Q: What does TPSSh give for rhombohedral AuK₅P₂ (R3̄m, #166)?
A: The calculated smallest direct gap is 1.878 eV.

Q: What does N12-SX give for tetragonal RhMg₂ (I4/mcm, #140)?
A: The density of states within about 0.2 eV of the Fermi level is 0.269 states/eV per atom.

Task: estimate the MACE-MPA-0 (machine-learned potential) result for rhombohedral CaNa₂GeCl₆ (R3, #146).
Answer: volume 26.7 Å³ per atom

Task: estimate the RS-DDH result for tetragonal TiZr₂HfO₈ (P4̄2m, #111) (+1% biaxial strain in the (100) plane).
Answer: calculated smallest direct gap 5.394 eV